Computed values

Q: What does WC give for the (111) face of cubic Al (aluminum) (space group Fm-3m) (9.3 Å thick film)?
A: The D(E) averaged from about 0.2 eV below to about 0.2 eV above E_F is 0.482 states/eV per atom.

Task: estimate the DFT-PBE result for the (001) surface of β-MoGe2 (space group I4/mmm) (16.4 Å film).
Answer: D(E) averaged from about 0.2 eV below to about 0.2 eV above E_F 0.495 states/eV per atom

Task: estimate the DFT-PBE result for trigonal In3 P1 Sb2 (space group P3m1).
Answer: D(E) averaged from about 0.2 eV below to about 0.2 eV above E_F 0.051 states/eV per atom

Task: estimate the DFT-PBE result for the (100) surface of AgCuAu2Sn2 (space group Immm) (6.1 Å film).
Answer: D(E) averaged from about 0.2 eV below to about 0.2 eV above E_F 0.326 states/eV per atom

Task: estimate the optB88-vdW result for the monoclinic In1 Sn1(010) surface (space group C2/m) (6.6 Å thick film) (remark: doubtful: the k-mesh, or the interpolation on it, may be too coarse).
Answer: D(E) averaged from about 0.2 eV below to about 0.2 eV above E_F 0.471 states/eV per atom

Task: estimate the RPBE result for the (11-20) surface of CoAg (space group P-6m2) (8.1 Å film).
Answer: D(E) averaged from about 0.2 eV below to about 0.2 eV above E_F 1.090 states/eV per atom, spin polarisation near the Fermi level -71.04 % and largest local magnetic moment (spin contribution) 1.956 μ_B

Task: estimate the DFT-PBE result for the orthorhombic Cr1 Si2 Ti1(100) surface (space group Imm2) (8.9 Å thick film) (remark: doubtful).
Answer: D(E) averaged from about 0.2 eV below to about 0.2 eV above E_F 0.693 states/eV per atom

Task: estimate the DFT-PBE result for a sheet of tetragonal InSb (indium antimonide) (space group P4/nmm) (4 layers thick) (remark: doubtful: the k-mesh, or the interpolation on it, may be too coarse).
Answer: D(E) averaged from about 0.2 eV below to about 0.2 eV above E_F 0.207 states/eV per atom